With DFT-r2SCAN, we obtain for the fcc Cu Σ5(001) twist GB with Sc solute (1.56 solute atoms per nm²) (remark: this method missed its lab check) a lowest segregation energy E_seg,min with respect to the most stable solute site in bulk Cu (negative if bound) of -0.70 eV.
Calculations on Zn diffusion along the coincidence interface of Cu(111) with bcc Ta(110) (matched at 14:10 surface cells, rotated by 10.2°, Ta strained by 3.1% and -2.7%) with DFT-PBEsol (remark: the same calculation in r2SCAN missed its lab check; an idealized interface) yield an E_segr vs the solute in its ground-state site in bulk Cu (<0 = bound) of -0.06 eV.